Calculated properties

With r2SCAN meta-GGA, we obtain for Ba2PaO3N [Immm] an average QTAIM charge of Ba of 1.53 e, an average QTAIM charge of Pa of 2.73 e, an average QTAIM charge of O of -1.38 e and an average QTAIM charge of N of -1.64 e.
With r2SCAN meta-GGA, we obtain for SrPd9Al2 [I41/amd] an average QTAIM charge of Sr of 1.45 e, an average QTAIM charge of Pd of -0.59 e and an average QTAIM charge of Al of 1.93 e.
Calculations on HfS2I2 [C2/m] with r²SCAN+rVV10 yield an average QTAIM charge of Hf of 2.07 e, an average QTAIM charge of S of -0.51 e and an average QTAIM charge of I of -0.53 e.
With r2SCAN meta-GGA, we obtain for Ta2Cr3Si [P63/mmc] an average QTAIM charge of Ta of 0.77 e, an average QTAIM charge of Cr of -0.14 e and an average QTAIM charge of Si of -1.13 e.